DFT results

BEEF-vdW on rescaled rev-vdW-DF2 geometries predicts that W in place of one Ru atom 0.3 Å below the Ru(10-11) surface (remark: the same calculation in rev-vdW-DF2 missed its lab check on pure metals) has a substitution energy (W taken from solid W, Ru returned to solid Ru) of 0.12 eV and a segregation energy (from the like site 4.4 Å deep, negative if this site is favored) of 0.38 eV.
HISS gives N substituting for O in ZrSiO₄ (space group I4₁/amd) (μ_tot(q = +5) = 0 μB, μ_tot(q = +4) = 1 μB, q = +4 in a metastable atomic configuration) (remark: it has rearranged away from the named sites; the same atoms are lower as another defect; an unsure charge correction; this method missed its lab check) a transition level above valence band (+5/+4) of 2.63 eV and a transition level below conduction band (+5/+4) of 4.78 eV.
HSE06 gives Au on Al's site in Ga3AlP4 (space group P-43m) (an ordered alloy) a distance from the Au atom to its nearest neighbour, P (charge +1) of 2.36 Å, a displacement of the Au atom from the lattice site (charge +1) of 0.19 Å, a distance from the Au atom to its nearest neighbour, P (charge -2) of 2.40 Å and a displacement of the Au atom from the lattice site (charge -2) of 0.01 Å.
GGA-PBEsol predicts that VN (space group Fm3̄m) ([110] tensile deformation with full transverse and shear relaxation) (remark: in r2SCAN the structure is unstable, or nearly so, even before it's strained) has a true tensile stress (at 30% tensile strain) of 57.1 GPa, a true tensile stress (at 32.5% tensile strain) of 58.4 GPa, a true tensile stress (at 35% tensile strain) of 59.1 GPa, a true tensile stress (at 37.5% tensile strain) of 59.3 GPa, a true tensile stress (at 40% tensile strain) of 59.1 GPa and a true tensile stress (at 42.5% tensile strain) of 58.7 GPa.
HSE06 ΔSCF gives an O atom (bonded to 3 Al at 1.76 to 1.84 Å; 4.5 Å from the defect's centre; 2.4 Å into the amorphous Al2O3 from the interface) at an O vacancy (charge +2; 4.3 Å into the amorphous Al2O3 from the interface) in a stack of Al₂O₃/Si(001) (remark: atoms' shifts narrowly missed their lab check; one small model of the interface; includes a wider rearrangement of the stack; an unsure alignment) a core-level O 1s binding-energy shift (relative to the same atom without the defect) of 1.01 eV.
optB88-vdW on rev-vdW-DF2 geometries predicts that an ordered monolayer of the carboxylic acid C13H26O2 (R-COOH → RCOO* + ½ H2, R = dodecyl) on (110) face of bare niobium (areal density 5.21 nm⁻², 2-molecule supercell) (remark: not checked against measurements; a carboxylate has bent over, and binds through its carbon too) has a reaction energy per molecule (from the uncoated surface and the gas, negative if favourable) of -4.31 eV.
r²SCAN+rVV10 predicts that one Cd atom on a free-standing trigonal-prismatic (1H) MoSe₂ monolayer missing one Se atom from its upper face (remark: this method missed its lab check) has a binding energy (at its deepest site, against the free atom, positive if bound) of 1.00 eV, an energy relative to the free atom (at the transition state for passing through) of 3.89 eV, an energy relative to bulk Cd (at its deepest site) of 0.32 eV, an energy relative to bulk Cd (at the transition state for passing through) of 5.22 eV, an energy relative to an adatom on the pristine sheet (at its deepest site) of -0.76 eV and an energy relative to an adatom on the pristine sheet (at the transition state for passing through) of 4.13 eV.
r²SCAN molecular dynamics predicts that the recoil ejection of F from the surface of initially bare cubic TaN(100), then modified (added F: 5.2 per nm²) (PKA: outermost F with 1 F–Ta bond to the surface, direction: outward normal, cell: 0.77 nm², temperature: 0 K) (remark: not checked against measurements; the fragment may still share charge with the slab where its flight was stopped; r2SCAN probably overstates the slab's magnetism) has a threshold recoil energy of 6.00 eV and a ratio of the threshold recoil energy to the frozen-atom removal energy of 1.00.
HSE06 predicts that interstitial H near the interface of ZrO2/SiO2 on Si(001) (1.3 Å into the amorphous SiO2 from interface 1, the upper (001) face of Si against SiO2, bonded to 1 O at charge +1, bonded to 1 Si at charge -1) (remark: one site in one model; its depth differs with its charge) has a net spin moment (charge state -1) of 0.00 μB, a length of the H atom's shortest bond, to Si (charge state -1) of 1.446 Å and an intrinsic atomic orbital (IAO) charge of the H atom (charge state -1) of -0.16 e.
GGA-PBEsol predicts that a S adatom on Rh(111) (remark: the same calculation in r2SCAN+rVV10 missed its lab check on barriers) has a hopping diffusion barrier in the easiest direction of 0.505 eV.
ωB97M-V//ωB97X-D3(BJ) gives an intermediate of the gas-phase ligand exchange TaCp(CO)4 + AlCl3 → TaCl(CO)4 + AlCpCl2 (singlet state, old and new bonds both present) (remark: not checked against measurements) an enthalpy at 298 K relative to the separated reactants of 16.2 kJ/mol.
HSE06 gives Mn substituting for Ti in anatase TiO₂ (charge -2, spin 5/2, about D2d symmetry, nucleus: Mn with 6 O at 2.05 to 2.19 Å, part of the defect and with the most spin) a net spin on the atom (in its Voronoi cell) of 4.530 electrons, a net s spin on the atom (in its PAW sphere) of 0.018 electrons, a net p spin on the atom (in its PAW sphere) of 0.024 electrons and a net d spin on the atom (in its PAW sphere) of 4.448 electrons.
optB88-vdW//rev-vdW-DF2 predicts that the surface reaction MoI₄* + Si* → MoI₃* + SiI* on tetragonal MoSi₂(110) with a mixed Mo/Si surface termination (remark: this method puts whole depositions too far uphill) has a reaction energy (each species adsorbed separately) of 0.66 eV.
r²SCAN gives H_i at the 30° Te-core Shockley partial in ZnTe (space group F4̄3m) (b = (1/6)⟨112⟩, line along ⟨110⟩, gliding on (111), most stable core structure found, 17.3 Å of dislocation line per defect) (remark: not checked against measurements; includes the potential of a charged line, which depends on the cell) a transition level above the bulk valence band (+1/-1, at the core) of 1.45 eV.
rev-vdW-DF2 predicts that an ordered monolayer of the thiol C12H26S (R-SH → RS* + ½ H2, R = dodecyl) on (111) face of bare aluminum (areal density 4.15 nm⁻², 2-molecule supercell) (remark: this kind of calculation missed its lab check) has a monolayer thickness (from the uncoated surface's top atom to the molecules', not counting H) of 13.6 Å.
r²SCAN predicts that a pair made of Be substituting for B and C substituting for N in zinc-blende BN (charge -1, C3v symmetry, atom: the defect's Be, with 3 N and 1 C as neighbours) has a single-atom (Einstein) wavenumber (stiffest axis, with all other atoms held) of 846 cm-1, a single-atom (Einstein) wavenumber (middle axis, with all other atoms held) of 837 cm-1 and a single-atom (Einstein) wavenumber (softest axis, with all other atoms held) of 698 cm-1.
r²SCAN gives Cd substituting for Ga in β-Ga₂O₃ (space group C2/m) (energetically preferred configuration in each charge state) (remark: not checked against measurements) a relaxation volume (charge -1, Fermi level at the valence band top) of 11.6 Å³, a relaxation volume (charge -1, Fermi level at the conduction band bottom) of 4.4 Å³, a slope of the formation energy with tensile biaxial strain in the (001) plane (charge -1, Fermi level at the valence band top) of -206 meV/% and a slope of the formation energy with tensile strain under uniaxial stress along [100] (charge -1, Fermi level at the valence band top) of -44 meV/%.
r²SCAN+rVV10 on rev-vdW-DF2 geometries gives an ordered monolayer of the sulfonic acid C12H26O3S (R-SO3H → RSO3* + ½ H2, R = dodecyl) on bare Pt(111) (5 molecules per nm², 1 per cell) (remark: this kind of calculation missed its lab check; such changes were mostly too negative; includes a rearrangement of the surface) a change in work function on coating of -2.42 eV.
rev-vdW-DF2//r²SCAN+rVV10 predicts that the reaction GeH3SiH3(g) → GeH3* + SiH3* (dissociative adsorption) at the two atoms of one dimer (bare Si and bare Si) on otherwise hydrogen-terminated Si(001)-2×1 surface (simulation cell of area 2.36 nm²) (remark: r2SCAN+rVV10 missed its lab check on barriers; a lower path may exist) has an activation barrier (from the adsorbed state) of 0.85 eV, a transition-state energy (relative to the separated reactants) of 0.29 eV, a reverse barrier of 2.83 eV and an overall barrier (largest rise from any state to a later one) of 0.85 eV.
RPBE//rev-vdW-DF2 gives the dissociation of adsorbed SiCl₂F into adsorbed SiCl₂ and F on Si/Ti-terminated C54 TiSi₂(131) (a < b < c setting) (remark: no saddle, as the path falls straight to the products; further bonds break past the saddle) an energy of the proposed path's top above the adsorbed reactant of 0.12 eV.
r²SCAN+rVV10 predicts that a surface Ir atom (bonded to 9 Ir, and to Si of the adsorbate; 1.2 Å below the adsorbate-free surface's top heavy atom) beside intact adsorbed SiCl2 on Ir(111) slab with a p(2×2) array of O adatoms in threefold fcc positions (¼ monolayer) (surface concentration Γ = 0.98 nm⁻²) (remark: a bond of the surface opens) has a shortest bond length Ir-Ir of 2.65 Å, a longest bond length Ir-Ir of 2.77 Å and a bond length Ir-Si (to the adsorbate) of 2.32 Å.
r²SCAN+rVV10 gives the band of the N-C stretch of CH3 bonded to N (mixed with the C-C stretch of CH3 bonded to C; the 3rd highest in wavenumber of 3 such; 2 modes per cell) at the reacting site after the step N-H* + Hf(NEtMe)4 → N-Hf(NEtMe)3* + HNEtMe on AlN(10-10), with one NH2 on each top Al and one H on each top N (0.9 nm² cell) (remark: noisy force constants; the product may have lower forms) a harmonic wavenumber (intensity-weighted mean) of 995 cm-1.
ωB97X-D3(BJ) gives the gas-phase silylation CoCl2 + SiH2Cl2 → Co(SiHCl2)Cl + HCl an activation entropy at 298 K and 1 bar (from separated reactants, quartet path) of -132.8 J/(mol K) and a zero-point contribution to the activation enthalpy (from separated reactants, quartet path) of -4.4 kJ/mol.
B3LYP-D4/C-PCM with no outer waters predicts that aqueous [Fe(CN)2(H2O)4]⁺ (octahedral, doublet, ligand bound by 2 C; ligand, in any protonation state: cyanide) has a bond length from Fe to the ligand's C of 1.919 Å, a shortest bond length from Fe to water of 1.939 Å and a longest bond length from Fe to water of 2.014 Å.
r²SCAN+rVV10 gives NO on fluorinated bixbyite In₂O₃(111) (3.4 bridging F/nm²) (coverage 0.56 × 10¹⁴ cm⁻², molecular state) (remark: a self-trapped state could be lower; the gap nearly closes, so it's sensitive to the cell and method; a bond of the surface opens) a nonlocal dispersion term of the adsorption energy of -0.18 eV, a zero-point energy change on adsorption of 0.10 eV and a highest harmonic wavenumber of the adsorbate of 1322 cm-1.
optB88-vdW//rev-vdW-DF2 gives the reaction Al(N(CH3)2)2(Me-amd)* → Al(N(CH3)2)2* + Me-amd* on Al/Ru-terminated RuAl(110) (Me-amd: N,N'-dimethylacetamidinate) (remark: this method puts whole depositions too far uphill) a reaction energy (each species adsorbed separately) of -0.12 eV.
r²SCAN gives an O atom (neighbours Ga at 1.86 Å (which has 4 O), Ga at 2.06 Å (6 O), In at 2.20 Å (5 O), In at 2.23 Å (5 O)) in amorphous phase of In-Ga-Zn-O with 2:3:1 cation stoichiometry (undefected host, quenched structure no. 4) (remark: not checked against measurements; a learned potential made the glass) an initial-state O 1s binding-energy shift (relative to its element's mean in the defect-free film) of 0.68 eV.
HSE06 predicts that Mn on Si's site in 3C-SiC (space group F-43m) (3C polytype, charge 0, spin 3/2, about Cs symmetry, nucleus: Si with 4 C at 1.87 to 1.89 Å, 3.12 Å from the atom with the most spin, mean of 2 alike) (remark: the isotropic part lacks core polarization) has a principal ²⁹Si hyperfine value (smallest in size) of -13.4 MHz, a principal ²⁹Si hyperfine value (middle in size) of -14.0 MHz and a principal ²⁹Si hyperfine value (largest in size) of -16.8 MHz.
transition-state theory with Eckart tunneling on PW6B95-D3(BJ)//ωB97X-D3(BJ) predicts that the gas-phase reaction of TaBr₅ with Al(N(CH₃)₂)3 giving Ta(N(CH₃)₂)Br₄ and Al(N(CH₃)₂)2Br by ligand exchange (remark: not checked against measurements; in ωB97M-V at 300 °C it's limited by collisions, so only an upper bound; overstated, as the saddle lies below the reactants) has a log10 of the rate constant in cm³ molecule⁻¹ s⁻¹ (100 °C, high-pressure limit) of -9.7, a log10 of the rate constant in cm³ molecule⁻¹ s⁻¹ (200 °C, high-pressure limit) of -9.7, a log10 of the rate constant in cm³ molecule⁻¹ s⁻¹ (300 °C, high-pressure limit) of -9.6 and a log10 of the rate constant in cm³ molecule⁻¹ s⁻¹ (400 °C, high-pressure limit) of -9.6.
HSE06 on r²SCAN geometries predicts that an O vacancy holding one H (charge 0; as H on metal; the missing O was bonded to 1 In, 1 Ga and 1 Zn; nearest metals Ga at 1.8 Å, Zn at 2.2 Å, In at 2.5 Å, Zn at 3.2 Å and Ga at 3.2 Å) in amorphous phase of In-Ga-Zn-O with 1:2:1 cation stoichiometry (remark: not checked against measurements; a learned potential made the glass; this form is never the stable one in HSE06) has a standard deviation of the whole ESR pattern from In, Ga and H hyperfine splittings of 118.1 mT, a standard deviation of the whole ESR pattern from In, Ga and H hyperfine splittings (without the nucleus that adds most) of 10.5 mT and a participation ratio of the spin (as a share of a cell of about 170 atoms) of 0.026.
r²SCAN+rVV10 predicts that a 2-atom Pd cluster on bare GaAs(110) (lowest heaped or upright form) has a shortest Pd-Pd distance within the cluster of 2.64 Å, a shortest distance to a surface As atom of 2.36 Å, a net Bader charge on the cluster of -0.42 e, a net Hirshfeld spin moment on the cluster of 0.0 μB and an adhesion energy against the free cluster frozen in this shape (positive if bound) of 5.51 eV.
optB88-vdW on rev-vdW-DF2 geometries gives an ordered monolayer of the thiol C6H6S (R-SH → RS* + H*, R = phenyl, H* on a surface anion) on bare (101̄0) surface of GaN (remark: not checked against measurements; a small difference, which magnifies errors) a reaction energy per added molecule (on going from 2.43 to 3.04 per nm², negative if favourable) of -2.4 eV and a reaction energy per added molecule (on going from 3.04 to 4.06 per nm², negative if favourable) of -3.0 eV.